## inward hopping of C atoms at the Al-terminated (001) facet of θ-CuAl$_2$, 1.4 C atoms/nm², from the lowest-energy site within 2.15 Å below the surface to the lowest-energy site at a depth of 2.15–4.3 Å
rev-vdW-DF2 results
remark: not checked against measurements
overall activation energy (no ZPE): 0.48 eV
zero-point energy (ZPE) contribution to the activation barrier: -0.03 eV
frequency factor at 300 °C: 8.3e+12 s⁻¹

## gaseous AsO, name: arsenic monoxide
ωB97M-V//ωB97X-D3(BJ) results
2S+1 (ground state): 2

## SiC [P63mc], 4H polytype, in uniaxial strain normal to (0001), lateral lattice held
r²SCAN results
min. phonon freq. (12% tensile strain, small-supercell q-points, excl. Γ acoustic modes, imaginary if < 0): 5.57 THz

## EtSH adsorbed on Ge(100)-(2×1), with one OH and one H on each dimer, and every OH on the same side of the row, associative (non-dissociative) adsorption at 0.78 nm⁻²
RPBE-D3//r2SCAN+rVV10 results
remark: not checked against measurements
adsorption energy E$_{ads}$ (negative = exothermic): -0.55 eV

## supported Mn_2 cluster on a single layer of WSe$_2$, lowest-energy structure found, unreacted with the surface
r2SCAN+rVV10 results
remark: this method missed its lab check
binding energy per atom relative to isolated adatoms (positive = bound): 0.44 eV
detachment energy of one atom to an isolated adatom: 0.87 eV
E$_b$ = (E$_{slab}$ + n E$_{atom}$ − E$_{cluster}$/slab)/n: 0.96 eV

## conversion of Al(N(CH$_3$)$_2$)3* and ScBr$_3$* into Al(N(CH$_3$)$_2$)3Br* and ScBr$_2$* on aluminum/scandium-terminated Al$_3$Sc(111)
rev-vdW-DF2 results
remark: this method missed its lab check
transition-state energy relative to the separately adsorbed reactants: 1.22 eV

## antipolar orthorhombic (Pbca) ZrO2 with La on 12.5% of the cation sites and compensating vacancies on 3.12% of the O sites, with the dopants filling adjacent cation planes in turn, normal to the polar phase's c axis, relaxed lattice, Zr$_{28}$La$_4$O$_{62}$ simulation cell
r2SCAN+rVV10 results
remark: the antipolar phase is strongly distorted
V per cation: 34.93 Å³

## gaseous Hf(SMe)4, name: tetrakis(methanethiolato)hafnium
B2GP-PLYP-D3(BJ)//ωB97X-D3(BJ) results
remark: not checked against measurements
vertical ionization potential: 8.67 eV
adiabatic IP: 8.16 eV
EA_vert: 0.30 eV
adiabatic electron affinity: 0.91 eV
VDE of the anion: 1.26 eV